Simulation summary

1. CaCuNiTe₃ [P3]: DFT-r2SCAN formation energy -0.67 eV/atom
2. Mn2Fe2O7 [Fd-3m]: DFT-r2SCAN formation energy -1.74 eV/atom
3. Li₅BiO [Cmme]: DFT-r2SCAN formation energy -1.12 eV/atom
4. Cu₈Te₆F₉ [P1], without spin polarization: r²SCAN+rVV10 formation energy -1.10 eV/atom